Computed values

α-In2Se3 monolayer, at -4% biaxial strain, uniform polarization reversal at fixed lattice, starting with the fourfold metal below and sixfold above, s is the path length over all atoms by r2SCAN+rVV10 (remark: not checked against measurements) -> height of the middle anion above the metals' mean at s = 2.93 Å 0.00 Å, height of the middle anion above the metals' mean at s = 3.38 Å -0.07 Å, height of the middle anion above the metals' mean at s = 3.85 Å -0.18 Å, height of the middle anion above the metals' mean at s = 4.29 Å -0.27 Å, height of the middle anion above the metals' mean at s = 4.69 Å -0.33 Å, height of the middle anion above the metals' mean at s = 5.08 Å -0.37 Å